Crystal	Space group	System	Functional	Remark	Result
β-Si3N4	P63/m	interstitial P, in the growth that favours it most, with chemical potentials relative to the elements of 0 eV for P	r2SCAN with HSE06 band edges	a lower state may be missing; not checked against measurements	ΔHf (EF = E_VBM + Eg/2) 5.98 eV
HZO (HfZrO4)	Pc, No. 7	complex formed by a C dopant on an O site and a Mg dopant on a Hf site, polar orthorhombic phase, Hf and Zr in alternate (001) planes, charge +2, on the O site with 2 Hf at 2.04 to 2.13 Å and 1 Zr at 2.17 Å, atom: Mg with 6 O at 1.91 to 2.28 Å and 1 C at 2.34 Å, part of the defect	PBEsol ΔSCF on r2SCAN geometries	such values missed their lab check, which had only other elements; the frozen core may make Mg's shifts 10 to 20% too large	Mg 2p core-level binding energy shift relative to substitutional Mg on the Hf site in charge state -2 0.43 eV
titanium disilicide (TiSi2)	Cmcm, No. 63	W dopant on a Si site, the 4c Si site whose nearest neighbor is Si at 2.38 Å	DFT (r2SCAN)	not checked against measurements	relative formation energy of W (most stable site = 0) under extreme Ti-rich conditions, at which a native defect forms at no energy cost 0.00 eV; relative formation energy of W (most stable site = 0) under extreme Si-rich conditions, at which a native defect forms at no energy cost 3.41 eV; ΔEf relative to the most stable W site (midpoint chemical potentials) 1.58 eV
4H-silicon carbide	-	complex formed by an Al dopant on a Si site and a H interstitial, 4H polytype, charge -1, spin 1/2, on the quasi-cubic site of Si, about Cs symmetry	DD-PBE0 on HSE06 geometries	this charge is never the stable one	net spin magnetization summed over all Al sites 0.01 electrons; net spin magnetization summed over all C sites 0.35 electrons; net spin magnetization summed over all H sites 0.46 electrons; net spin magnetization summed over all Si sites 0.18 electrons